First-principles data

near-interface Si dangling-bond defect (two Ge neighbors, one O neighbor) in HfO2/SiO2/strained Si0.75Ge0.25(001) (lattice-matched in plane to Si), 0.4 Å into the Si0.75Ge0.25 from interface 4, the lower (001) face of Si0.75Ge0.25 against SiO2, total charge 0, reaction: among the atoms of Si• + H2S, a step that breaks Hf-S and forms Si-S and Hf-H / RPBE (remark: one path at one site in one model; not checked against measurements) / initial-state energy, E_IS, with the lone neutral dangling bond and H2S in the gas phase as the energy zero 0.26 eV / final-state energy, E_FS, with the bare neutral dangling bond and H2S in the gas phase as the energy zero 0.58 eV
NH2NH(ads) → NHNH(ads) + H(ads) on TiN(100) with mixed N/Ti termination / r2SCAN+rVV10//rev-vdW-DF2 (remark: the same calculation in rev-vdW-DF2 missed its lab check) / forward activation barrier from the adsorbed reactant 1.13 eV
gaseous triisopropoxyborane (B(OiPr)3), O atom (bonded to B and C; one of 3 alike), isolated molecule / r2SCAN ΔSCF on r2SCAN+rVV10 geometries / O 1s core-electron binding energy (CEBE) relative to vacuum after calibration to a single measured line 537.63 eV / O 1s BE shift from O with 2 bonded H neighbors in H2O vapor -2.26 eV / initial-state contribution to the O 1s core-level shift relative to O bonded to 2 H in gas-phase H2O -0.31 eV / final-state contribution to the O 1s core-level shift relative to O bonded to 2 H in gas-phase H2O -1.95 eV
addition reaction WOCl4 + SiH4 → W(SiH3)(OH)Cl4 in the gas phase / CCSD(T)//ωB97X-D3(BJ) (remark: not checked against measurements; a species has a lower, rearranged form) / reaction enthalpy ΔH_r (298 K) 80.7 kJ mol⁻¹
product complex for the gas-phase silylation reaction SnCl2 + SiH4 → Sn(SiH3)Cl + HCl, multiplicity: singlet / ωB97X-D3(BJ) / ΔS with respect to the free reactants at 298 K and 1 bar -105.5 J/(mol K) / Hirshfeld group charge Q of the atoms originating from the first reactant -0.01 e
ferroelectric orthorhombic hafnium dioxide, H–H defect pair (H_i–H_i), charge 0, C1 symmetry, local vibrational mode: the highest of 4, mainly a stretch of H-H / DFT-r2SCAN / modal KE fraction on the other defect H 0.52 / mode kinetic energy fraction on one of the two defect H atoms 0.48
4H-silicon carbide (P63mc, no. 186), substitutional Zr impurity at the C site (Zr_C), 4H structure, Zr displaced from the quasi-cubic C site on relaxation, defect charge +1, 1 unpaired spin, no electron-phonon scattering, defect density 1e20 cm^-3, 300 K, BTE-RTA / PBEsol (partly with r2SCAN force constants) + T-matrix and Boltzmann transport (remark: the same calculation in r2SCAN missed its lab check on dopants that give free carriers; the defect's scattering is probably a little low; leaves out scattering by the defect's spin or reorientation; from a small supercell, whose images affect the defect strongly) / phonon frequency at 50% thermal conductivity accumulation 2.0 THz / phonon MFP at 50% thermal conductivity accumulation 2100 nm
clean tungsten (110) surface, reaction [C5H7O2]* + WCl5 → Cl* + [C5H7O2]WCl4* at a full inhibitor layer of acetylacetone (enol) (bound by Hacac → C5H7O2* + ½ H2; 2.7 per nm²), surface cell area 1.48 nm², p = 10 Pa / transition-state theory on optB88-vdW//r2SCAN+rVV10 (remark: not checked against measurements; from a constrained structure, not a true saddle; the adsorbed precursor is ionized, so this holds only at about one per cell; the top may be a constrained point on the way into the layer; with estimated vibrations) / Arrhenius parameter E_a for the rate constant from the adsorbed state at 400 °C 1.23 eV / log10 k_fwd (k_fwd in s⁻¹, adsorbed reactant) at 400 °C 3.4 / log10 of the gross forward rate per site in s⁻¹ at 400 °C, not corrected for the reverse reaction -4.7